{"compound": "gaseous Si(CH2SiMe3)(OMe)3", "system": "name: trimethoxy(trimethylsilylmethyl)silane", "method": "ωB97X-D3(BJ)", "r(Si-C) (center to ligand) [Å]": 1.841, "shortest center-to-ligand Si-O distance [Å]": 1.636, "longest center-to-ligand Si–O distance [Å]": 1.648, "smallest C-Si-O angle (at the central atom) [degrees]": 107, "largest C-Si-O angle (at the central atom) [degrees]": 114, "smallest O-Si-O angle (at the central atom) [degrees]": 105}
{"compound": "fourth transition state in the aqueous cleavage of the Si-C bond of Si(OH)3-CH2SiH3 (a cluster model of SiC or SiCO) by H3PO4", "system": "3 further explicit waters, etchant at 1 mol/L, dissociative path; at this point: Si-O forms", "method": "B3LYP-D4/C-PCM", "length of the Si–C bond to the leaving group [Å]": 3.772, "magnitude of the imaginary vibrational frequency [1/cm]": 103, "interatomic distance r(Si-O) for the developing bond [Å]": 2.455, "angle of the bond being formed to the leaving-group bond [deg]": 55}
{"compound": "gas-phase silyl-transfer TS leading from the reactants Pt(CH₂CHCH₂)₂ and Si₂H₆ to the products Pt(CH₂CHCH₂)(SiH₃) and SiH₃CH₂CHCH₂", "system": "singlet pathway, elementary step 2 of 2", "method": "ωB97X-D3(BJ)", "Si–C distance (bond formed in the reaction) [Å]": 2.18, "Mayer bond order of the Si–C bond formed in the reaction": 0.74}
{"compound": "the first intermediate in the aqueous cleavage of the Si-C bond of Si(OH)3-CH2SiH3 (a cluster model of SiC or SiCO) by acid hydrolysis with H3O⁺", "system": "1 further explicit water, etchant at 1 mol/L, dissociative path; at this point: with the bond whole", "method": "B3LYP-D4/C-PCM", "length of the Si–C bond to the leaving group [Å]": 2.109}
{"compound": "product complex of the gas-phase reaction Ru(EtCp)(dmpd) + SiH(NH2)3 → RuH(dmpd) + Si(NH2)3(cyclo[C(CH2CH3)CHCHCHCH])", "system": "singlet; second reactant: a molecular model of a hydride on nitride; surface modeled: silicon nitride; dmpd: 2,4-dimethylpentadienyl", "method": "ωB97X-D3(BJ)", "Si–C distance (bond formed in the reaction) [Å]": 1.87, "Mayer bond order of the Si–C bond formed in the reaction": 0.95}
{"compound": "transition state of the gas-phase ligand exchange Co(CH2CHCH2)(CO)3 + SiH3N(CH3)2 → Co(N(CH3)2)(CO)3 + SiH3CH2CHCH2", "system": "singlet pathway", "method": "ωB97X-D3(BJ)", "Si···C separation in the nascent bond [Å]": 2.16, "Si–C Mayer bond order (forming bond)": 0.64}
{"compound": "gaseous Si(vinyl)Cl2", "system": "name: dichloro(vinyl)silicon", "method": "ωB97X-D3(BJ)", "r(Si-C) (center to ligand) [Å]": 1.849, "r(Si-Cl) (center to ligand) [Å]": 2.052, "narrowest C–Si–Cl angle [deg]": 109, "largest carbon–silicon–chlorine bond angle [deg]": 110, "∠Cl–Si–Cl [deg]": 109}
{"compound": "gaseous SiMe(OMe)3", "method": "PBE0-D3(BJ)", "d(Si-C), centre to ligand [Å]": 1.848, "shortest Si-O bond in the coordination sphere of the central atom [Å]": 1.631, "largest Si-O separation between central Si and a ligand O [Å]": 1.642, "IAO charge on the central Si [e]": 1.70, "q(Si) of the central atom from Bader analysis [e]": 3.17}
{"compound": "the transition state in the aqueous cleavage of the Si-C bond of Si(CH3)3-CH3 (a cluster model of a low-k organosilicate) by HF2⁻", "system": "3 further explicit waters, etchant at 1 mol/L, direct path with no adduct; at this point: Si-F forms, Si-C breaks and H transfer", "method": "B3LYP-D4/C-PCM", "length of the Si–C bond to the leaving group [Å]": 2.239, "magnitude of the imaginary vibrational frequency [1/cm]": 866, "interatomic distance r(Si-F) for the developing bond [Å]": 1.956, "angle of the bond being formed to the leaving-group bond [deg]": 179}
{"compound": "transition state in the aqueous cleavage of the Si-C bond of Si(OH)3-CH2SiH3 (a cluster model of SiC or SiCO) by water", "system": "1 further explicit water, in pure water, direct path with no adduct; at this point: Si-O forms, Si-C breaks and H transfer", "method": "B3LYP-D4/C-PCM", "length of the Si–C bond to the leaving group [Å]": 2.517, "magnitude of the imaginary vibrational frequency [1/cm]": 725, "interatomic distance r(Si-O) for the developing bond [Å]": 1.745, "angle of the bond being formed to the leaving-group bond [deg]": 73}
{"compound": "first transition state in the aqueous cleavage of the Si-C bond of SiF3-CH3 (a cluster model of a low-k organosilicate) by water", "system": "3 further explicit waters, in pure water, associative path; at this point: Si-O forms", "method": "B3LYP-D4/C-PCM", "length of the Si–C bond to the leaving group [Å]": 1.840, "magnitude of the imaginary vibrational frequency [1/cm]": 90, "interatomic distance r(Si-O) for the developing bond [Å]": 2.179, "angle of the bond being formed to the leaving-group bond [deg]": 85}
{"compound": "intermediate in the aqueous cleavage of the Si-C bond of Si(OH)3-CH2CH2SiH3 (a cluster model of SiC or SiCO) by OH⁻", "system": "3 further explicit waters, etchant at 1 mol/L, associative path; at this point: adduct", "method": "B3LYP-D4/C-PCM", "length of the Si–C bond to the leaving group [Å]": 1.897}
{"compound": "intermediate in the aqueous cleavage of the Si-C bond of Si(CH3)2(OH)-CH3 (a cluster model of a low-k organosilicate) by HF", "system": "3 further explicit waters, etchant at 1 mol/L, dissociative path; at this point: with the bond broken and nothing in its place", "method": "B3LYP-D4/C-PCM", "length of the Si–C bond to the leaving group [Å]": 2.974}
{"compound": "reactant complex of the gas-phase reaction Mo(MeCp)(CO)2(NO) + SiH(NH2)3 → MoH(CO)2(NO) + Si(NH2)3(cyclo[C(CH3)CHCHCHCH])", "system": "singlet; second reactant: a molecular model of a hydride on nitride; surface modeled: silicon nitride", "method": "ωB97X-D3(BJ)", "Si–C distance (bond formed in the reaction) [Å]": 4.95, "Mayer bond order of the Si–C bond formed in the reaction": 0.00}
{"compound": "transition state for the gas-phase ligand-exchange reaction In(CH₃)₃ + Si₂H₆ → InH(CH₃)₂ + CH₃SiH₂SiH₃", "system": "singlet pathway", "method": "ωB97X-D3(BJ)", "Si···C separation in the nascent bond [Å]": 2.23, "Si–C Mayer bond order (forming bond)": 0.63}
{"compound": "gas-phase insertion reaction of SiH₂ with SiCl(CH₃)₃ giving CH₃SiH₂SiCl(CH₃)CH₃", "method": "ωB97X-D3(BJ)", "silicon–carbon distance across the broken bond in the product [Å]": 3.45, "Mayer bond order between the formerly bonded Si and C atoms in the product": 0.00, "Si-Si distance (new bond in the product) [Å]": 2.33, "Si-Si Mayer bond order (new bond in the product)": 0.92, "interatomic distance R(Si-C) of the newly created bond in the product [Å]": 1.87, "Mayer bond order between the newly bonded Si and C atoms in the product": 1.11}
{"compound": "gaseous Si(CH2Ph)Cl3", "method": "PBE0-D3(BJ)", "d(Si-C), centre to ligand [Å]": 1.859, "d(Si-Cl), centre to ligand [Å]": 2.041, "IAO charge on the central Si [e]": 1.15, "q(Si) of the central atom from Bader analysis [e]": 2.90}
{"compound": "SiCl(CH₃)₃ + AlH₃ → SiHCl(CH₃)₂ + AlH₂(CH₃) (gas-phase ligand exchange)", "method": "ωB97X-D3(BJ)", "Si–C interatomic distance for the bond that reacts in the first reactant [Å]": 1.86, "Si–C Mayer bond order in the first reactant (reacting bond)": 1.15, "Hirshfeld stockholder charge of the first reactant's silicon atom [e]": 0.39, "separation between the Al and H atoms of the second reactant's reacting bond [Å]": 1.59, "MBO of the reacting Al–H bond in reactant 2": 0.95, "Hirshfeld (stockholder) charge of aluminum in the second reactant [e]": 0.49}
{"compound": "gaseous Si(iPr)Cl3⁺", "system": "doublet, cation of: trichloro(isopropyl)silane", "method": "ωB97X-D3(BJ)", "r(Si-C) (center to ligand) [Å]": 2.168, "r(Si-Cl) (center to ligand) [Å]": 1.983, "narrowest C–Si–Cl angle [deg]": 102, "largest carbon–silicon–chlorine bond angle [deg]": 104, "θ_min(Cl–Si–Cl) [deg]": 114, "∠(Cl–Si–Cl)_max [deg]": 115}
{"compound": "gaseous Si(nBu)Cl2", "system": "name: butyldichlorosilicon", "method": "ωB97X-D3(BJ)", "r(Si-C) (center to ligand) [Å]": 1.874, "r(Si-Cl) (center to ligand) [Å]": 2.058, "narrowest C–Si–Cl angle [deg]": 108, "largest carbon–silicon–chlorine bond angle [deg]": 109, "∠Cl–Si–Cl [deg]": 108}
{"compound": "gaseous SiMe2(SiH3)⁺", "system": "singlet, cation of: dimethyl(silyl)silicon", "method": "ωB97X-D3(BJ)", "r(Si-C) (center to ligand) [Å]": 1.827, "Si–Si interatomic distance [Å]": 2.346, "C-Si-C angle (at the central atom) [degrees]": 117, "smallest C-Si-Si angle (at the central atom) [degrees]": 121, "largest C-Si-Si angle (at the central atom) [degrees]": 123}
{"compound": "gaseous Si(nPr)Cl⁻", "system": "doublet, anion of: chloro(propyl)silicon", "method": "ωB97X-D3(BJ)", "r(Si-C) (center to ligand) [Å]": 1.946, "Si–Cl interatomic distance [Å]": 2.248, "∠C–Si–Cl [deg]": 95}
{"compound": "second transition state in the aqueous cleavage of the Si-C bond of SiF-CH2 at a corner of the cage Si4(CH2)6, whose other corners bear H (a cluster model of SiC) by HF", "system": "3 further explicit waters, etchant at 1 mol/L, associative path; at this point: Si-C breaks and 2 H transfers", "method": "B3LYP-D4/C-PCM", "length of the Si–C bond to the leaving group [Å]": 2.438, "magnitude of the imaginary vibrational frequency [1/cm]": 880}
{"compound": "gaseous SiMeI2⁻", "system": "singlet, anion of: diiodo(methyl)silicon", "method": "ωB97X-D3(BJ)", "Si–C interatomic distance [Å]": 1.922, "r(Si-I) (center to ligand) [Å]": 2.597, "∠C–Si–I [deg]": 95, "∠I–Si–I [deg]": 99}
{"compound": "gaseous SiMe3(NH2)", "system": "name: aminotrimethylsilane", "method": "ωB97X-D3(BJ)", "r(Si-C) (center to ligand) [Å]": 1.869, "Si–N interatomic distance [Å]": 1.734, "θ_min(C–Si–C) [deg]": 109, "∠(C–Si–C)_max [deg]": 112, "narrowest C–Si–N angle [deg]": 107, "largest carbon–silicon–nitrogen bond angle [deg]": 114}
{"compound": "second transition state in the aqueous oxidation of the Si-C bond of SiF3-CH3 (a cluster model of a low-k organosilicate) by HO2⁻", "system": "3 further explicit waters, etchant at 1 mol/L, multistep oxidation; at this point: Si-O forms, C-O forms, Si-C breaks, O-O breaks and H transfer", "method": "B3LYP-D4/C-PCM", "length of the Si–C bond to the leaving group [Å]": 2.111, "magnitude of the imaginary vibrational frequency [1/cm]": 547}
{"compound": "gaseous SiMe3Et", "system": "name: ethyltrimethylsilane", "method": "ωB97X-D3(BJ)", "r(Si-C) (center to ligand) [Å]": 1.880, "θ_min(C–Si–C) [deg]": 109, "∠(C–Si–C)_max [deg]": 110}
{"compound": "transition state in the aqueous cleavage of the Si-C bond of Si(OH)2F-CH3 (a cluster model of a low-k organosilicate) by water", "system": "3 further explicit waters, in pure water, direct path with no adduct; at this point: Si-O forms, Si-C breaks and 3 H transfers", "method": "B3LYP-D4/C-PCM", "length of the Si–C bond to the leaving group [Å]": 2.072, "magnitude of the imaginary vibrational frequency [1/cm]": 1277, "interatomic distance r(Si-O) for the developing bond [Å]": 1.729, "angle of the bond being formed to the leaving-group bond [deg]": 89}
{"compound": "product complex of the gas-phase ligand exchange Ni(CH2CHCH2)Cp + SiH2Cl2 → NiCpCl + SiH2ClCH2CHCH2", "system": "calculated as a singlet", "method": "ωB97X-D3(BJ)", "Si–C distance (bond formed in the reaction) [Å]": 1.87, "Mayer bond order of the Si–C bond formed in the reaction": 1.05}
{"compound": "second intermediate in the aqueous cleavage of the Si-C bond of Si(OSiH3)(OH)2-CH3 (a cluster model of a low-k organosilicate) by water", "system": "3 further explicit waters, in pure water, associative path; at this point: adduct", "method": "B3LYP-D4/C-PCM", "length of the Si–C bond to the leaving group [Å]": 1.866}
{"compound": "second intermediate in the aqueous cleavage of the Si-C bond of Si(OSiH3)2(OH)-CH3 (a cluster model of a low-k organosilicate) by acid hydrolysis with H3O⁺", "system": "3 further explicit waters, etchant at 1 mol/L, dissociative path; at this point: with the bond whole", "method": "B3LYP-D4/C-PCM", "length of the Si–C bond to the leaving group [Å]": 2.371}
{"compound": "second transition state in the aqueous cleavage of the Si-C bond of Si(OH)3-CH(SiH3)2 (a cluster model of SiC or SiCO) by water", "system": "3 further explicit waters, in pure water, associative path; at this point: Si-C breaks and 3 H transfers", "method": "B3LYP-D4/C-PCM", "length of the Si–C bond to the leaving group [Å]": 2.845, "magnitude of the imaginary vibrational frequency [1/cm]": 138}